TiB2 (space group P6/mmm, #191), Ru interstitial migration
functional: PBEsol on r²SCAN geometries
remark: not checked against measurements; may not be converged with the cell's size
solution energy at the highest saddle point, relative to bulk Ru: 11.19 eV

MoSi2 (space group I4/mmm, #139), Ta interstitial migration
functional: RPBE on r²SCAN geometries
remark: not checked against measurements; may not be converged with the cell's size
solution energy at the highest saddle point, relative to bulk Ta: 8.59 eV